Calculated properties

Crystal	Space group	Case	experiment	Functional	Remark	Result
double perovskite Sr2ScSbO6 (010) surface	P2_1/c	8.5 Å thick film	-	HSE	-	ionisation energy 6.96 eV
cubic Pd7Cu	Fm-3m	neutral Pd vacancy (next to 2 Cu and 10 Pd), 32-atom supercell	-	GGA-PBEsol	doubtful	N(E) within ~0.4 eV of E_F 1.397 states/eV per atom
tetragonal FePt2Ga (100) surface	I4/mmm	3.9 Å thick film	-	GGA-PBEsol	-	N(E) within ~0.2 eV of E_F 0.857 states/eV per atom; highest spin moment of any atom 3.225 Bohr magnetons
orthorhombic Ir2S3 (diiridium trisulfide)	Pbcn	(010) surface plane, 12.0 Å thick film	-	mBEEF	-	conduction band minimum below the vacuum level 5.47 eV
Ti2TaNi2Al5	P4/mbm	(100) surface, 17.2 Å film	-	HSE	-	N(E) within ~0.2 eV of E_F 0.379 states/eV per atom
Cs2AgRhF6	Fm-3m	(110) surface, 6.2 Å film	-	GGA-PBEsol	-	ionisation energy 4.88 eV
orthorhombic Ag3PS4 (silver orthothiophosphate)	Pmn2_1	S-site I (site 2 of 3), 1 in every 16 substituted	-	GGA-PBEsol	-	net μ_spin per cell 1 Bohr magnetons; highest spin moment of any atom 0.177 Bohr magnetons
ZrNbCAs	P-3m1	neutral As-on-C antisite (next to 6 Nb), 32-atom cell	-	r²SCAN+D3(BJ)-ATM	-	N(E) within ~0.4 eV of E_F 0.253 states/eV per atom
tetragonal ScRhIn5	P4/mmm	neutral In-on-Sc antisite defect, 28-atom supercell	-	rMS-RPBEl	-	N(E) within ~0.4 eV of E_F 0.377 states/eV per atom
tetragonal Sr2Pt3AgAl4	P-4m2	Sr-site La, 1 in every 8 substituted	-	WC	doubtful: it includes the strain energy of another functional's geometry	substitution energy -0.33 eV
hexagonal CaCu2Si	P6_3/mmc	Cu-site Ag, 1 in every 16 substituted	-	optB88-vdW	doubtful	N(E) within ~0.4 eV of E_F 0.347 states/eV per atom
In2Al5P3As4	R3m	Si substituting for P (next to 4 Al), 1 in 9	-	AM05	doubtful: it includes the strain energy of another functional's geometry	substitution energy 2.29 eV
orthorhombic Nb2Ru2CN	Imma	-	-	r²SCAN	doubtful	mixing energy relative to NbRuN and NbRuC in the P4/nmm structure 0.640 meV per atom
orthorhombic SnS (stannous sulfide)	Cmc2_1	nanosheet, 3-layer-thick film	bulk SnS (orthorhombic, Pnma): smallest direct gap 1.3 eV	HISS	-	calculated smallest valence-to-conduction band gap at the same k-point 2.110 eV
tetragonal Mg3ZnO4 (100) surface	P4/nmm	6.0 Å thick film	-	vdW-DF3-opt2	doubtful: it includes the strain energy of another functional's geometry	γ_surf 2.16 J m-2
tetragonal CuGeP2 (110) surface	I-42d	5.6 Å thick film	-	optB88-vdW	-	N(E) within ~0.2 eV of E_F 0.677 states/eV per atom
tetragonal NaAuC2 (110) surface	P4/mmm	5.3 Å thick film	-	PBEsol+D3	-	conduction band minimum below the vacuum level 3.32 eV
triclinic ScPtO4	P-1	-	-	SevenNet-l3i5 (machine-learned potential)	-	atomic volume 13.0 Å^3/atom
Y8C4Bi	C2/m	neutral Y vacancy (site 4 of 4), 26-atom cell	-	HSE12s	-	N(E) within ~0.4 eV of E_F 0.489 states/eV per atom
tetragonal BaPtZn3	I4mm	Zn-site In (5-fold site), 1 in every 15 substituted	-	r²SCAN+SOC	-	substitution energy -0.22 eV
two-layer pseudowollastonite (CaSiO3)	C2/c	Sb substituting for Si (site 1 of 2), 1 in 6	-	HSE	-	calculated largest spacing between adjacent energy levels near the Fermi level 2.067 eV; calculated energy gap between occupied and unoccupied states 2.067 eV; net μ_spin per cell 1 Bohr magnetons; highest spin moment of any atom 0.275 Bohr magnetons
monoclinic Sb2Se3 (diantimony triselenide)	P2_1/c	nanosheet, 2-layer-thick film	Sb2Se3 (Pnma): electron affinity 4.15 eV	vdW-DF-C09	-	conduction band minimum below the vacuum level 4.20 eV
cubic CaRh3O4	Pm-3n	O-site N, 1 in every 16 substituted	-	r²SCAN	-	substitution energy 2.19 eV
orthorhombic NaAcPb2SeS3	Imm2	-	-	SevenNet-l3i5 (machine-learned potential)	-	formation enthalpy -1.16 eV per atom